Calculations on Bi1 Ir1 O6 Sc1 (space group Pnc2) with r2SCAN+rVV10 yield a ΔHf of -1.8 eV atom⁻¹. With r2SCAN+rVV10, we obtain for Mg2 O4 S2 (space group P2/c) an atomic volume of 14 Å^3/atom. Calculations on Ag1 Ga1 I4 (space group I-4) with the RPA on the volume (on r2SCAN's orbitals) yield an equilibrium volume V0 within the random phase approximation (RPA) of 38.35 Å^3/atom. With r2SCAN+rVV10, we obtain for Mg1 Ru2 Sb1 (space group Fm-3m) an atomic volume of 15 Å^3/atom. Calculations on B3 Co1 Fe4 (space group I4/mcm) with DFT-PBEsol yield a total magnetic moment per atom of 0.9 Bohr magnetons per atom. Calculations on NaTiHg (space group P4/nmm) with DFT-r2SCAN yield a total magnetic moment per atom of 0.0 Bohr magnetons per atom. With r2SCAN+U, we obtain for Ca1 Fe1 O2 (space group R-3m) a ΔHf of -2.3 eV atom⁻¹. Calculations on Ni3Mn2GeO8 (space group R3m) with r2SCAN+U yield a ΔHf of -1.6 eV atom⁻¹. With r2SCAN+U, we obtain for ZnSc2CrO6 (space group C2/c) an atomic volume of 13 Å^3/atom. Calculations on the (331) surface of luzonite Ga3AlAs4 (space group P-43m) with DFT-r2SCAN (remark: may be polar) yield a surface energy of 1.0 J/m2. Calculations on NiPd11Tl4H3 (space group Pmmm) with DFT-r2SCAN yield an incompressibility of 150 GPa. Calculations on Mg2 Se4 Sr1 (space group Immm) with r2SCAN+rVV10 yield a shear modulus G of 24 GPa and a Young modulus of 62 GPa. With DFT-HSE06, we obtain for Al1 As2 Mn1 O8 (space group C2) a maximum on-site magnetic moment of 3.20 μB, a magnetic polarization J of 0.25 T and an energy change from FM to the most stable non-FM ordering of 0.0 meV per magnetic atom. With DFT-HSE06, we obtain for HgReCl6 (space group P-31c) a theoretical energy band gap of 2.5 eV. With DFT-r2SCAN, we obtain for a (01-12)-oriented surface of Au1 Ni2 Pd2 (space group P-3m1) a vacuum work function of 4.9 eV. Calculations on a (100)-oriented surface of Ga1 Mn4 Zn3 (space group Im-3m) with DFT-r2SCAN yield a surface energy of 1.5 J/m2. Calculations on Cs2CdGe4 (space group F-43m) with r2SCANh yield a theoretical smallest direct gap of 1.62 eV, a crystallographic density Dx of 4.92 g/cm3 and an energy relative to competing phases of 60 meV atom⁻¹. With r2SCAN+U, we obtain for Mn7 O18 Ti4 (space group P3) a ΔHf of -2.4 eV atom⁻¹. Calculations on Fe1 O3 V1 (space group P2_1/c) with r2SCAN+U yield a shear modulus G of 93 GPa and a Young modulus of 245 GPa. Calculations on Nd2MgIrO6 (space group P21/c) with DFT-r2SCAN yield an incompressibility of 173 GPa. With r2SCAN+rVV10, we obtain for Au1 O6 Sb1 Zn2 (space group Cccm) a ΔHf of -1.3 eV atom⁻¹. Calculations on CoRhZrTe6 (space group P21/m) with r2SCAN+rVV10 (remark: the magnetic order is undecided) yield a total magnetic moment per atom of 0.0 Bohr magnetons per atom. With DFT-r2SCAN, we obtain for Al3 B2 (space group P2/m) a crystallographic density Dx of 2.83 g/cm3, an energy relative to competing phases of 38 meV atom⁻¹, an E_coh per atom of 4.63 eV atom⁻¹ and an electronic density of states at the Fermi level N(EF) of 0.22 per eV per atom. With r2SCAN+rVV10, we obtain for Br7 Mo1 Tc1 (space group P-1) a theoretical energy band gap of 0.3 eV.